Calculated properties

Nd₂Mn₃Sb₄S₁₂ (No. 2); r²SCAN (remark: without LO-TO splitting); top optical phonon: 338 cm-1